DFT results

At the r2SCAN level, In6GaP4As3 (space group R3m, rhombohedral) shows a formation enthalpy of -0.38 eV/atom.

At the r2SCAN level, MgInAlTe4 (space group I-4, tetragonal) shows a formation enthalpy of -0.68 eV/atom.

According to PBEsol, SrCaAuSb (space group F-43m) has a formation enthalpy of -0.90 eV/atom.

At the r2SCAN level, MnCuAl (space group P4/nmm, tetragonal) shows a formation enthalpy of -0.09 eV/atom.

At the LDA level, SrN6 (space group Fddd, orthorhombic) (remark: doubtful: it includes the strain energy of another functional's geometry) shows a formation enthalpy of -0.46 eV/atom. In the lab, SrN6 (Fddd) shows a formation enthalpy of 7.2 kJ/mol (298 K).

At the LDA level, CaAu3SnGe (space group P-6m2, hexagonal) (remark: doubtful: it includes the strain energy of another functional's geometry) shows a formation enthalpy of -0.30 eV/atom.

At the PET-OMAD-S (machine-learned potential) level, Sn2PbSi (space group R3m, rhombohedral) shows a formation enthalpy of 0.21 eV/atom.

According to LDA, Al5As3Sb2 (space group I-4m2, tetragonal) (remark: doubtful: it includes the strain energy of another functional's geometry) has a formation enthalpy of -0.30 eV/atom.

At the r2SCAN+rVV10 level, Zr2SSe2Te (space group P3m1) (remark: doubtful: it includes the strain energy of another functional's geometry) shows a formation enthalpy of -1.51 eV/atom.

At the r2SCAN level, BaCa2Ag (space group P4/mmm, tetragonal) shows a formation enthalpy of -0.11 eV/atom.

At the PET-OMat-S (machine-learned potential) level, TiZrAg (space group I4mm, tetragonal) shows a formation enthalpy of -0.09 eV/atom.

At the SevenNet-l3i5 (machine-learned potential) level, TiSiO4 (space group I-4) shows a formation enthalpy of -2.90 eV/atom.